{"formula": "monoclinic zirconia", "sg": "P21/c, no. 14", "case": "rhodium replacing zirconium (Rh(Zr)), charge +1, spin 1, about C1 symmetry, nucleus: O with 1 Rh at 2.03 Å and 3 Zr at 2.19 to 2.32 Å, 2.03 Å from the atom with the most spin", "xc": "HSE06", "¹⁷O HFC principal value A_ii (lowest in magnitude) [MHz]": -1.73, "¹⁷O HFC principal value A_ii (second largest in magnitude) [MHz]": -3.90, "¹⁷O HFC principal value A_ii (greatest in magnitude) [MHz]": 5.61, "core-polarisation term of the isotropic ¹⁷O HFCC [MHz]": 2.67}
{"formula": "alpha-quartz silica", "case": "magnesium-lithium pair (Mg(Si)–Li(i)), charge +1, spin 1, about C2 symmetry, nucleus: O with 2 Si at 1.60 to 1.63 Å, 2.5 Å from the atom with the most spin, mean of 2 alike", "xc": "HSE06", "remark": "the ground state is unsure", "¹⁷O HFC principal value A_ii (lowest in magnitude) [MHz]": 0.80, "¹⁷O HFC principal value A_ii (second largest in magnitude) [MHz]": 0.94, "¹⁷O HFC principal value A_ii (greatest in magnitude) [MHz]": -17.0, "core-polarisation term of the isotropic ¹⁷O HFCC [MHz]": 4.77}